Calculated properties

TiNb2Mo3 (P4/mmm, tetragonal); rev-vdW-DF2; density of states within about 0.2 eV of the Fermi energy 1.102 states/eV per atom
Heusler Co2MnGa (Fm-3m, cubic), biaxially strained by -2% in the (111) plane; r2SCAN; density of states within about 0.2 eV of the Fermi energy 0.587 states/eV per atom; Fermi-surface average of vF 2.305 10⁵ m/s; electron spin polarization in an energy window around EF 29.94 %; max. atomic spin moment ms 2.925 μ_B; strain energy 13.37 meV/atom; mean in-plane stress (negative in compression) -9.947 GPa [experimental value: unstrained Co2MnGa (L21, Fm-3m): ordered moment 3 μB (for Mn)]
AlPt (Pm-3m), on the lattice of ScPt; LDA; density of states within about 0.2 eV of the Fermi energy 0.377 states/eV per atom
ordered TiRh2Si0.5Ge0.5 (Cmmm, orthorhombic), biaxially strained by -0.75% in the (001) plane; optB88-vdW; density of states within about 0.2 eV of the Fermi energy 0.474 states/eV per atom
Hf2Si3C5 (I-4m2, tetragonal); r2SCAN; density of states within about 0.2 eV of the Fermi energy 0.051 states/eV per atom
Hf2GeN (P63/mmc, hexagonal); LDA; density of states within about 0.2 eV of the Fermi energy 0.366 states/eV per atom
ordered Ga0.6Al0.4As0.2Sb0.8 (R3m, rhombohedral), [0001] axis strained uniaxially by -0.8%; SCAN; density of states within about 0.2 eV of the Fermi energy 0.039 states/eV per atom
B19 MoIr (Pmma), -3% uniaxial strain along [001], other dimensions held; MVS; density of states within about 0.2 eV of the Fermi energy 0.616 states/eV per atom; Fermi-surface average of vF 6.372 10⁵ m/s
YAlSi (P4/nmm, tetragonal); rSCAN; density of states within about 0.2 eV of the Fermi energy 0.469 states/eV per atom
Nb4Mo3Pt (Pmmm); rev-vdW-DF2; density of states within about 0.2 eV of the Fermi energy 0.739 states/eV per atom
Sc2CoIn (P4/mmm), -1.5% biaxial strain in the (100) plane; PBEsol; density of states within about 0.2 eV of the Fermi energy 0.533 states/eV per atom; Fermi-surface average of vF 4.090 10⁵ m/s; electron spin polarization in an energy window around EF 2.97 %; max. atomic spin moment ms 0.765 μ_B
BaCuInSn (R3m, rhombohedral); HSE06; density of states within about 0.2 eV of the Fermi energy 0.401 states/eV per atom; Fermi-surface average of vF 4.470 10⁵ m/s
Sc2ZrN3 (Immm), -0.5% uniaxial strain along [010]; AM05; density of states within about 0.2 eV of the Fermi energy 0.189 states/eV per atom
ordered Ta2Mo0.5W2.5 (P4/mmm, tetragonal); HISS+SOC; density of states within about 0.2 eV of the Fermi energy 0.513 states/eV per atom
WCu4 (I4/mmm, tetragonal); optB88-vdW; density of states within about 0.2 eV of the Fermi energy 0.405 states/eV per atom
ordered AuBr1.5Cl0.5 (Pm, monoclinic), P = 4 GPa; rVV10 (remark: doubtful); density of states within about 0.2 eV of the Fermi energy 0.547 states/eV per atom